Calculated properties

NiCoGe4 (R-3m, #166) by optB88-vdW => density of states within about 0.4 eV of the Fermi level 0.374 states/eV per atom
Al3Ga2InAs6 (P1, #1), C incorporated on the As sublattice (site 4 of 6), substituted fraction x = 1/12 by PBE => lattice constant a 4.021 Å, lattice constant b 6.988 Å, lattice constant c 10.77 Å, mean distance from the doped site to its 4 nearest neighbours 2.117 Å, change in volume per atom -4.936 %
Hg2Mg (C2/m, #12), (001) slab, thickness t = 6.8 Å by r²SCAN => density of states within about 0.2 eV of the Fermi level 0.374 states/eV per atom
rutile GeO2, (100) slab, thickness t = 4.5 Å by LAK => ionization energy 9.05 eV
Nb2SbO7F (Amm2, #38) by PBE => density 5.312 g/cm³, mean distance to the nearest neighbour 1.957 Å, lattice constant a 3.824 Å, lattice constant b 6.480 Å, lattice constant c 11.06 Å, mean distance from Sb to its 6 nearest neighbours 2.027 Å
Al8NiCo3Fe4 (Pm-3m, #221) by PBE (remark: doubtful) => density of states within about 0.4 eV of the Fermi level 0.619 states/eV per atom
ordered Hf1.5Ti0.5CN (P4mm, #99), (110) slab, thickness t = 4.5 Å by PBE => work function 2.70 eV
YMnAl (P4/nmm), (100) surface, 6.3 Å film by PBEsol => net moment 0.74 μB/atom
ordered CdS0.25Se0.75 (P3m1, #156), neutral S vacancy, cell size N_atoms = 32 by PBEsol => calculated widest gap near the Fermi level 1.102 eV, calculated gap between filled and empty levels 1.102 eV
cubic OsK2Br6, S incorporated on the Br sublattice, substituted fraction x = 1/24 by PBE => density of states within about 0.4 eV of the Fermi level 0.428 states/eV per atom, spin polarisation near the Fermi level -57.73 %, net spin moment of the cell 4.998 μB, largest spin moment on one atom 1.312 μB
SnSi2GeO8 (P-1) by SevenNet-0 (machine-learned potential) => volume 9.5 Å³/atom
TaZrTe4 (P-3m1, #164) by r²SCAN => density of states within about 0.4 eV of the Fermi level 0.447 states/eV per atom
AlGa5Sb3P3 (Cm, #8) by PET-MAD-S 1.6 (machine-learned potential) => bulk modulus 62 GPa
IrTiO4, thin film exposing the (100) face, ~10 Å thick ({110} of the parent tetragonal lattice), outermost O replaced by Se by r²SCAN => work function 6.09 eV
ZnK3Cs3Se4 (P63mc, #186) by PET-OMat-S (machine-learned potential) => shear modulus (Hill average) 6.78 GPa, Young's modulus (Hill average) 17.77 GPa, elastic constant C11 27.96 GPa, elastic constant C12 13.53 GPa, elastic constant C13 10.68 GPa, elastic constant C33 19.23 GPa
1T-TiSe2 (P-3m1), sheet, 2 layers by PBE+D3(BJ) => cleavage energy 0.59 J/m2
Sn3Ba (P63/mmc, #194) by PBE => density of states within about 0.4 eV of the Fermi level 0.451 states/eV per atom
ilmenite NbLiO3, (0001) slab, thickness t = 4.7 Å by r²SCAN+rVV10 => calculated smallest direct gap 4.550 eV; vs measured: bulk NbLiO3 (R3c): smallest direct gap 4.0 eV (single crystal, 298 K, direct transition)
rocksalt CsCl (Fm-3m, #225), (110) slab, thickness t = 12.2 Å by HSE06 => ionization energy 6.44 eV; vs measured: CsCl (Pm-3m): ionisation energy 7.71 eV (photoelectric threshold)
BeCdSn2P4 (I-4), (100) surface, 14.2 Å film by PBE+D3 (remark: doubtful: the gap is so narrow that the bands may be crossed or inverted) => calculated band gap 0.13 eV
Nb2O5 (Pmmn, #59), (010) slab, thickness t = 12.9 Å by HSE06@PBE => electron affinity 3.87 eV; vs measured: Nb2O5 (phase not stated): electron affinity 4.25 eV
Sb3GaSeS3Te2 (Cm, #8) by SevenNet-0 (machine-learned potential) (remark: doubtful: it includes the strain energy of another functional's geometry) => energy of mixing from Sb3GaSe4Te2 and Sb3GaS4Te2 in the Cm structure 8.465 meV/atom
Li2ScInO4 (I-4m2), Mn substituting for Li (site 1 of 2), 1 in 8 by HSE03 (remark: doubtful: the moment doesn't fit the electron count, so bands are partly filled on this k-mesh) => calculated widest gap near the Fermi level 2.020 eV, calculated gap between filled and empty levels 0.000 eV, net spin moment of the cell 5 μB, largest spin moment on one atom 4.208 μB
MgTe (Fm-3m, #225), (001) slab, thickness t = 17.9 Å by PBE => surface energy 0.22 J/m2